We ran rev-vdW-DF2 on atomic B on the Mo(100) surface (1.3 B atoms/nm², most stable site) and found that its height of the boron atom over the uppermost atoms of the pristine surface is 0.73 angstrom, its distance from the boron atom to its nearest molybdenum neighbor is 2.24 angstrom and its QTAIM charge of B is -0.83 e. When the transition state for inward diffusion of B at RuAl(110) with mixed Al/Ru termination (B coverage 1.3 atoms/nm², between the most stable surface site and the most stable subsurface site up to 2.15 Å deep) is calculated with rev-vdW-DF2, the height of the boron atom over the uppermost atoms of the pristine surface is -0.36 angstrom, the distance from the boron atom to its nearest ruthenium neighbor is 1.99 angstrom, the distance from the boron atom to its nearest aluminum neighbor is 2.09 angstrom and the QTAIM charge of B is -0.59 e.